Relaxed structures from a DFT study of Cd on B's site at the As core of the 90° Shockley partial in BAs (F-43m)

They can include metastable forms and reference structures, such as a clean host or a free molecule. Learned potentials proposed many of the starting structures, and made any amorphous part.

The defect in the dipole's cell (As288B287Cd), relaxed in r2SCAN:
576
Lattice="16.5858 -16.6472 0.0114 18.557 16.6472 -0.0169 0 0 13.5337" pbc="T T T"
As 17.337 -14.203 0.026
B 19.247 -13.494 0.023
As 13.299 -11.438 0.019
As 19.155 -11.422 0.016
B 15.247 -10.733 0.019
B 21.072 -10.704 0.01
As 9.285 -8.672 0.015
As 15.208 -8.651 0.013
As 21.041 -8.651 0.008
B 17.164 -7.964 0.013
As 17.18 -5.888 0.011
As 22.986 -5.921 0.003
B 24.931 -5.268 0.02
B 7.257 -5.161 0.011
B 13.263 -5.173 0.008
B 19.142 -5.204 0.008
As 24.962 -3.219 0.031
As 30.652 -3.238 0.005
As 7.19 -3.07 0.003
As 13.339 -3.086 0.009
As 19.221 -3.13 0.008
B 21.192 -2.453 0
B 3.215 -2.424 0.025
B 15.35 -2.416 0.01
As 15.564 -0.341 0.023
B 17.543 0.348 0.007
B 0.99 0.356 0.035
As 17.763 2.422 0.019
As 30.077 2.382 0.046
As 6.491 2.49 0.005
As 12.059 2.552 0.022
B 19.735 3.114 0.023
B 31.992 3.131 0.035
B 13.994 3.175 0.009
As 25.862 5.134 -0.001
As 14.076 5.225 0.008
As 19.883 5.192 0.006
B 16.018 5.9 0.005
B 21.873 5.872 0
B 27.849 5.85 0.003
As 10.252 7.975 -0.008
As 16.054 7.961 0.006
As 21.905 7.965 0.006
B 12.192 8.631 0.014
B 17.995 8.658 0.003
B 23.866 8.69 0.023
As 12.186 10.67 0.032
As 17.978 10.73 0.002
As 23.853 10.774 0.012
B 14.11 11.363 0.001
B 19.915 11.433 0.002
As 19.839 13.511 0.003
B 15.949 14.173 -0.001
B 26.908 -2.617 0.128
As 2.989 -0.334 0.066
B 6.741 0.396 0.077
B 25.873 2.998 0.072
B 11.601 0.569 0.294
As 27.23 -0.641 0.455
B 9.947 0.565 0.99
As 9.321 2.541 1.526
B 10.28 -5.121 1.649
As 10.303 -3.002 1.589
As 29.505 -0.568 1.563
B 7.364 5.964 1.643
As 14.443 -14.212 1.725
B 16.358 -13.498 1.723
As 16.245 -11.425 1.71
As 22.041 -11.396 1.692
B 12.264 -10.78 1.707
B 18.179 -10.728 1.707
As 12.24 -8.668 1.698
As 18.14 -8.657 1.703
As 23.932 -8.652 1.678
B 8.292 -7.96 1.707
B 14.214 -7.966 1.706
B 20.081 -7.962 1.7
B 25.875 -8.009 1.695
As 25.875 -5.982 1.706
As 14.23 -5.872 1.705
As 20.096 -5.898 1.699
As 8.29 -5.834 1.696
B 16.212 -5.194 1.704
B 22.045 -5.222 1.696
As 22.11 -3.155 1.696
As 4.241 -3.093 1.72
As 16.292 -3.113 1.707
B 29.71 -2.598 1.706
B 24.063 -2.497 1.714
B 6.199 -2.36 1.729
B 12.382 -2.353 1.682
B 18.281 -2.429 1.699
As 18.475 -0.355 1.69
As 24.236 -0.412 1.675
B 20.476 0.338 1.665
B 33.245 0.346 1.693
B 14.686 0.363 1.726
As 14.886 2.44 1.705
As 20.733 2.409 1.686
As 3.646 2.458 1.707
B 28.894 2.983 1.71
B 16.842 3.124 1.707
B 22.781 3.069 1.681
B 5.521 3.196 1.687
B 11.172 3.302 1.683
As 28.836 5.122 1.694
As 16.961 5.196 1.698
As 22.862 5.163 1.688
As 11.202 5.307 1.691
B 24.866 5.831 1.704
B 13.14 5.93 1.697
B 18.924 5.891 1.697
As 13.16 7.966 1.704
As 18.965 7.967 1.697
As 24.877 7.96 1.698
B 15.091 8.651 1.698
B 20.923 8.663 1.695
As 15.077 10.705 1.7
As 20.91 10.749 1.696
B 16.997 11.415 1.695
B 22.86 11.471 1.7
As 16.925 13.484 1.692
B 18.834 14.2 1.694
As 18.625 16.291 1.703
B 27.81 -5.34 1.76
As 27.808 -3.318 1.81
As 12.723 -0.282 1.767
B 3.966 0.379 1.769
As 26.741 2.312 1.806
As 6.031 -0.263 1.867
B 26.196 0.275 1.943
As 9.842 -0.234 3.024
B 8.348 3.275 3.248
B 9.399 -2.297 3.289
B 23.303 0.3 3.341
B 30.248 0.306 3.327
As 8.33 5.298 3.314
As 17.352 -14.2 3.408
B 19.256 -13.488 3.408
As 13.289 -11.447 3.397
As 19.157 -11.422 3.398
B 15.243 -10.741 3.398
B 21.075 -10.72 3.391
As 9.28 -8.68 3.396
As 15.206 -8.658 3.395
As 21.04 -8.664 3.389
B 11.251 -7.952 3.385
B 17.164 -7.968 3.394
B 22.971 -7.984 3.376
As 17.181 -5.892 3.392
As 22.973 -5.945 3.385
As 11.257 -5.831 3.367
B 24.915 -5.323 3.391
B 13.252 -5.159 3.397
B 19.142 -5.204 3.39
B 7.308 -5.106 3.396
As 24.928 -3.304 3.397
As 30.648 -3.217 3.415
As 13.307 -3.062 3.405
As 19.221 -3.132 3.388
As 7.296 -2.969 3.391
B 3.197 -2.424 3.402
B 15.337 -2.408 3.403
B 21.185 -2.448 3.385
As 21.348 -0.372 3.368
As 32.287 -0.384 3.351
As 2.973 -0.335 3.417
As 15.548 -0.335 3.438
B 17.557 0.35 3.407
B 1.002 0.359 3.396
B 11.782 0.395 3.441
As 17.788 2.423 3.39
As 23.712 2.361 3.41
As 29.983 2.385 3.381
As 12.017 2.482 3.37
As 6.468 2.558 3.394
B 13.961 3.141 3.39
B 19.784 3.112 3.382
B 31.945 3.118 3.381
As 25.845 5.128 3.427
As 14.06 5.207 3.388
As 19.894 5.193 3.383
B 27.843 5.838 3.393
B 16.009 5.889 3.388
B 21.883 5.875 3.383
B 10.25 5.964 3.376
As 10.252 7.989 3.387
As 16.047 7.953 3.388
As 21.916 7.97 3.383
B 12.198 8.626 3.402
B 17.988 8.654 3.387
B 23.891 8.677 3.386
As 12.195 10.655 3.424
As 17.974 10.726 3.386
As 23.885 10.791 3.382
B 14.106 11.375 3.4
B 19.909 11.429 3.385
As 19.831 13.504 3.383
B 15.944 14.177 3.382
B 26.828 -2.607 3.509
B 25.818 3.003 3.477
B 6.921 0.564 3.691
As 26.511 -0.602 3.814
B 8.565 0.557 4.399
As 24.222 -0.57 4.929
As 9.187 2.522 4.927
As 10.29 -3.002 5.037
B 7.372 5.953 5.03
As 14.42 -14.214 5.086
B 16.346 -13.504 5.091
As 16.239 -11.429 5.091
As 22.039 -11.388 5.091
B 12.286 -10.748 5.088
B 18.175 -10.733 5.09
As 12.254 -8.651 5.078
As 18.135 -8.662 5.086
As 23.937 -8.654 5.065
B 8.289 -7.963 5.088
B 14.222 -7.958 5.085
B 20.075 -7.972 5.081
B 25.874 -7.992 5.087
As 25.874 -5.962 5.096
As 14.238 -5.87 5.082
As 20.086 -5.912 5.082
As 8.29 -5.84 5.083
B 27.813 -5.32 5.121
B 16.218 -5.193 5.084
B 22.031 -5.245 5.076
B 10.273 -5.123 5.064
As 22.08 -3.195 5.077
As 4.222 -3.112 5.082
As 16.302 -3.117 5.084
B 24.021 -2.584 5.074
B 29.663 -2.512 5.09
B 6.159 -2.363 5.081
B 18.289 -2.428 5.081
B 12.334 -2.348 5.117
As 18.488 -0.353 5.088
As 29.48 -0.414 5.061
B 20.468 0.343 5.069
B 33.23 0.346 5.053
B 3.846 0.376 5.122
B 14.567 0.37 5.141
As 26.984 2.349 5.128
As 14.87 2.439 5.084
As 20.721 2.416 5.08
As 3.642 2.464 5.091
B 16.837 3.119 5.073
B 22.748 3.092 5.085
B 28.966 3.084 5.093
B 5.525 3.215 5.092
B 11.123 3.175 5.059
As 11.175 5.235 5.063
As 16.959 5.194 5.077
As 22.851 5.179 5.083
As 28.883 5.175 5.081
B 13.12 5.896 5.081
B 18.924 5.887 5.074
B 24.851 5.86 5.098
As 13.149 7.945 5.09
As 18.964 7.964 5.075
As 24.871 7.973 5.082
B 15.086 8.634 5.081
B 20.922 8.656 5.075
As 15.076 10.689 5.081
As 20.906 10.741 5.073
B 16.995 11.414 5.077
B 22.854 11.457 5.069
As 16.926 13.488 5.074
B 18.839 14.201 5.075
As 18.636 16.293 5.064
As 27.802 -3.292 5.157
As 5.797 -0.282 5.172
As 12.491 -0.259 5.238
B 27.524 0.3 5.325
As 8.672 -0.262 6.403
As 11.272 -5.849 6.748
B 9.139 -2.325 6.663
As 21.422 -0.383 6.728
B 23.476 0.3 6.703
B 30.418 0.304 6.721
B 19.733 3.115 6.75
B 8.346 3.256 6.66
As 8.322 5.283 6.717
As 17.336 -14.202 6.791
B 19.247 -13.494 6.791
As 13.297 -11.436 6.781
As 19.155 -11.422 6.783
B 15.245 -10.733 6.784
B 21.072 -10.704 6.777
As 9.284 -8.671 6.781
As 15.207 -8.651 6.779
As 21.041 -8.651 6.774
B 11.258 -7.958 6.767
B 17.164 -7.964 6.778
B 22.978 -7.968 6.759
As 17.18 -5.888 6.778
As 22.987 -5.921 6.769
B 24.932 -5.267 6.786
B 7.257 -5.16 6.772
B 13.263 -5.173 6.773
B 19.143 -5.204 6.774
As 24.966 -3.217 6.796
As 30.643 -3.227 6.767
As 7.191 -3.069 6.767
As 13.339 -3.085 6.773
As 19.221 -3.13 6.774
B 21.193 -2.454 6.766
B 3.215 -2.424 6.79
B 15.35 -2.416 6.773
As 32.358 -0.378 6.752
As 2.989 -0.334 6.833
As 15.563 -0.341 6.784
B 17.542 0.348 6.763
B 0.99 0.356 6.802
B 6.742 0.396 6.844
As 17.762 2.422 6.76
As 23.749 2.367 6.752
As 30.052 2.384 6.766
As 6.491 2.49 6.773
As 12.059 2.552 6.788
B 25.855 3.005 6.754
B 31.973 3.131 6.761
B 13.994 3.175 6.773
As 25.854 5.14 6.781
As 14.076 5.225 6.774
As 19.881 5.192 6.767
B 10.249 5.944 6.752
B 16.018 5.9 6.77
B 21.871 5.874 6.775
B 27.845 5.851 6.769
As 10.252 7.975 6.76
As 16.054 7.961 6.772
As 21.905 7.966 6.769
B 12.192 8.632 6.783
B 17.995 8.658 6.769
B 23.866 8.69 6.759
As 12.184 10.672 6.801
As 17.978 10.73 6.769
As 23.853 10.775 6.758
B 14.106 11.37 6.765
B 19.915 11.434 6.768
As 19.839 13.511 6.769
B 15.944 14.177 6.763
B 26.914 -2.614 6.867
B 11.601 0.569 7.06
As 27.206 -0.624 7.168
B 9.948 0.564 7.757
As 29.482 -0.557 8.315
As 26.924 2.244 8.326
As 9.323 2.542 8.294
As 23.933 -8.651 8.445
B 10.283 -5.114 8.415
As 10.305 -2.998 8.354
B 12.384 -2.35 8.448
B 20.453 0.33 8.424
As 20.674 2.41 8.42
B 28.936 2.974 8.431
B 22.675 3.059 8.426
B 7.364 5.965 8.41
As 24.862 8.005 8.438
As 14.42 -14.213 8.477
B 16.343 -13.5 8.482
As 16.24 -11.426 8.475
As 22.041 -11.396 8.459
B 12.261 -10.777 8.471
B 18.175 -10.73 8.473
As 12.243 -8.661 8.465
As 18.138 -8.659 8.469
B 14.215 -7.965 8.471
B 20.08 -7.964 8.467
B 25.876 -8.006 8.463
B 8.294 -7.946 8.47
As 25.874 -5.977 8.473
As 14.23 -5.87 8.471
As 20.094 -5.9 8.466
As 8.293 -5.824 8.459
B 27.806 -5.325 8.525
B 16.211 -5.195 8.47
B 22.045 -5.223 8.462
As 22.109 -3.157 8.464
As 4.242 -3.096 8.484
As 16.288 -3.114 8.472
B 29.703 -2.584 8.467
B 24.066 -2.494 8.48
B 6.2 -2.361 8.494
B 18.274 -2.433 8.464
As 18.46 -0.358 8.45
As 24.236 -0.407 8.455
As 12.725 -0.28 8.532
B 33.234 0.346 8.455
B 3.965 0.378 8.536
B 14.688 0.364 8.49
As 14.89 2.44 8.467
As 3.643 2.457 8.475
B 16.848 3.123 8.464
B 5.52 3.196 8.455
B 11.175 3.302 8.45
As 28.837 5.13 8.46
As 16.961 5.196 8.462
As 22.855 5.165 8.464
As 11.203 5.307 8.458
B 13.141 5.931 8.464
B 18.923 5.889 8.461
B 24.852 5.912 8.456
As 13.16 7.968 8.472
As 18.966 7.967 8.461
B 15.091 8.652 8.464
B 20.924 8.664 8.461
As 15.075 10.707 8.465
As 20.91 10.749 8.461
B 16.996 11.416 8.461
B 22.862 11.465 8.46
As 16.921 13.485 8.456
B 18.832 14.2 8.459
As 18.619 16.292 8.466
As 27.799 -3.296 8.571
As 6.031 -0.263 8.633
B 26.22 0.281 8.689
As 9.844 -0.232 9.791
B 8.349 3.276 10.015
B 22.971 -7.982 10.143
As 11.27 -5.811 10.134
B 21.152 -2.481 10.15
B 9.4 -2.296 10.056
As 21.287 -0.427 10.13
As 32.281 -0.386 10.115
B 23.199 0.223 10.099
B 30.238 0.301 10.097
As 12.023 2.482 10.138
B 19.764 3.112 10.149
B 31.936 3.113 10.146
As 8.33 5.299 10.081
B 21.873 5.88 10.149
B 10.25 5.965 10.143
As 21.914 7.975 10.15
As 23.884 10.798 10.149
As 19.83 13.504 10.148
B 15.942 14.177 10.147
As 17.339 -14.201 10.172
B 19.248 -13.489 10.174
As 13.283 -11.449 10.163
As 19.154 -11.423 10.165
B 15.237 -10.744 10.165
B 21.073 -10.72 10.158
As 15.203 -8.661 10.162
As 21.039 -8.664 10.156
As 9.315 -8.631 10.162
B 17.159 -7.973 10.161
B 11.27 -7.916 10.152
As 17.174 -5.899 10.159
As 22.974 -5.942 10.152
B 24.916 -5.316 10.158
B 19.131 -5.216 10.157
B 7.309 -5.103 10.163
B 13.259 -5.147 10.164
As 24.931 -3.295 10.166
As 19.202 -3.152 10.154
As 30.645 -3.216 10.177
As 13.312 -3.055 10.172
As 7.296 -2.967 10.158
B 3.198 -2.428 10.168
B 15.338 -2.405 10.17
As 2.971 -0.337 10.182
As 15.547 -0.333 10.205
B 17.552 0.349 10.173
B 0.997 0.358 10.16
B 11.785 0.396 10.208
As 23.39 2.245 10.155
As 17.779 2.423 10.157
As 29.982 2.377 10.15
As 6.468 2.558 10.16
B 13.969 3.14 10.157
As 14.063 5.206 10.155
As 19.888 5.193 10.15
As 25.86 5.4 10.175
B 16.011 5.887 10.154
B 27.869 5.918 10.156
As 10.252 7.991 10.154
As 16.049 7.952 10.154
B 12.196 8.632 10.168
B 17.99 8.653 10.153
B 23.887 8.689 10.154
As 12.191 10.665 10.19
As 17.974 10.725 10.152
B 14.105 11.377 10.163
B 19.91 11.428 10.151
B 26.825 -2.581 10.281
Cd 25.72 2.951 10.35
B 6.921 0.563 10.458
As 26.522 -0.566 10.607
B 8.566 0.556 11.166
As 24.206 -0.562 11.686
As 9.188 2.522 11.694
As 23.936 -8.653 11.831
As 12.257 -8.646 11.845
B 20.074 -7.974 11.849
As 14.238 -5.869 11.85
As 20.084 -5.914 11.849
B 22.029 -5.246 11.844
B 10.277 -5.116 11.832
As 22.076 -3.197 11.843
As 10.292 -2.998 11.806
B 24.02 -2.579 11.842
B 6.159 -2.364 11.849
B 18.282 -2.432 11.85
As 29.511 -0.444 11.845
B 20.448 0.335 11.839
B 33.227 0.344 11.82
B 16.845 3.119 11.85
B 11.125 3.175 11.825
As 11.176 5.235 11.829
As 16.96 5.194 11.847
As 22.847 5.176 11.838
As 28.883 5.178 11.849
B 13.12 5.896 11.847
B 18.924 5.885 11.844
B 7.371 5.954 11.797
As 18.965 7.963 11.844
B 15.087 8.633 11.846
B 20.923 8.657 11.844
As 15.077 10.688 11.846
As 20.906 10.741 11.842
B 16.995 11.414 11.843
B 22.855 11.452 11.843
As 16.927 13.487 11.84
B 18.84 14.2 11.841
As 18.634 16.293 11.83
As 14.409 -14.217 11.861
B 16.337 -13.506 11.862
As 16.236 -11.431 11.859
As 22.038 -11.388 11.857
B 12.285 -10.747 11.857
B 18.172 -10.735 11.857
As 18.133 -8.664 11.854
B 14.224 -7.957 11.853
B 25.874 -7.99 11.854
B 8.292 -7.95 11.859
As 25.874 -5.959 11.863
As 8.292 -5.831 11.854
B 27.811 -5.309 11.892
B 16.217 -5.195 11.852
As 27.801 -3.277 11.931
As 4.222 -3.114 11.852
As 16.298 -3.118 11.853
B 29.676 -2.526 11.865
B 12.336 -2.345 11.885
As 18.475 -0.357 11.86
As 5.796 -0.282 11.939
B 3.845 0.375 11.888
B 14.57 0.37 11.911
As 14.876 2.439 11.857
As 20.663 2.416 11.877
As 3.639 2.463 11.856
B 22.649 3.078 11.864
B 29.044 3.081 11.917
B 5.523 3.215 11.857
B 24.842 5.931 11.874
As 13.149 7.946 11.854
As 24.857 8.014 11.876
As 12.493 -0.257 12.007
B 27.591 0.231 12.178
As 27.2 2.23 12.158
As 8.671 -0.262 13.171
B 9.138 -2.325 13.432
B 8.345 3.255 13.426
B 11.258 -7.959 13.535
B 22.977 -7.968 13.527
As 11.272 -5.85 13.517
As 21.42 -0.382 13.493
As 32.371 -0.382 13.527
B 23.471 0.301 13.461
B 30.436 0.296 13.502
As 23.751 2.367 13.493
As 8.322 5.283 13.483
B 10.249 5.943 13.518
